{"formula": "Na8TiSn3O12", "sg": "#5", "xc": "PW91", "remark": "doubtful: it includes the strain energy of another functional's geometry", "alloy formation enthalpy from the C2/c parent compounds Na2TiO3 and Na2SnO3 [meV per atom]": 12.58}